{"formula": "C11H14N2OS", "sg": "P-1", "xc": "r2SCAN+rVV10", "elastic constant (C11) [GPa]": 17.9, "elastic constant (C12) [GPa]": 6.0, "elastic constant (C13) [GPa]": 8.8, "elastic constant (C22) [GPa]": 24.2, "elastic constant (C23) [GPa]": 9.3, "elastic constant (C33) [GPa]": 19.5}
{"formula": "Mn3GeO4", "sg": "Pmn21", "xc": "r2SCAN+U", "shear modulus [GPa]": 15.4, "Young's modulus [GPa]": 43.6, "Poisson ratio": 0.41, "density [g/cm³]": 4.53, "hydrostatic bulk modulus [GPa]": 85.3, "universal anisotropy index": 8.5}
{"formula": "Ag12ZnSn3", "sg": "P4/mmm", "xc": "r2SCAN", "states at Fermi level with spin-orbit coupling [per eV per atom]": 0.30}
{"formula": "KGdNiO3", "sg": "Cmcm", "xc": "r2SCAN+U shifted to the HSE06 gap", "refractive index at long wavelengths": 1.84, "electronic permittivity": 3.40, "refractive index at 589 nm": 1.89, "birefringence at long wavelengths": 0.160, "birefringence at 589 nm": 0.189, "Abbe number": 25}
{"formula": "Ni4Ga3Al", "sg": "P4/mmm", "xc": "r2SCAN", "unscreened plasma energy of free electrons [eV]": 7.09, "least unscreened plasma energy over polarisations [eV]": 6.82, "lowest plasmon [eV]": 17.91, "sunlight absorbed by an opaque piece [%]": 39, "daylight through a 10 nm film [%]": 36, "width of hyperbolic range [eV]": 0.00}
{"formula": "ScPdZn2", "sg": "Cmcm", "xc": "r2SCAN", "unscreened plasma energy of free electrons [eV]": 4.58, "least unscreened plasma energy over polarisations [eV]": 3.27, "lowest plasmon [eV]": 12.59, "plasmonic quality −ε1/ε2 at 633 nm": 0.28, "sunlight absorbed by an opaque piece [%]": 34, "daylight through a 10 nm film [%]": 25}
{"formula": "Fe3Rh", "sg": "P4/mmm", "xc": "r2SCAN", "colour CIELAB (L*)": 80, "colour CIELAB (a*)": -2, "colour CIELAB (b*)": -1, "colour CIELAB (C*)": 3}
{"formula": "RuAuSb6", "sg": "C2/m", "xc": "r2SCAN+rVV10", "states at the Fermi level per eV per atom of its element (Ru 4d)": 0.62, "states at the Fermi level per eV per atom of its element (Au 5d)": 0.30, "states at the Fermi level per eV per atom of its element (Sb 5s)": 0.074, "states at the Fermi level per eV per atom of its element (Sb 5p)": 0.33}